[LAK on r2SCAN geometries] amorphous InGaZnO4 with a low mass density of 5.53 g cm⁻³, O atom (bonded to 2 Ga and 1 Zn; 2.56 Å from the defect) at an O vacancy holding two H (charge 0; as two H on metals; the missing O was bonded to 3 In and 1 Ga; nearest metals Ga at 1.9 Å, In at 2.3 Å, In at 2.4 Å, In at 2.8 Å and In at 3.6 Å) (remark: such values missed their lab check; a learned potential made the glass; includes a lasting rearrangement of the glass): ¹⁷O quadrupolar coupling constant C_Q = 5.01 MHz